DFT results

PBE gives S1 Se1 Zn2 (#115) a formation energy of -0.76 eV per atom.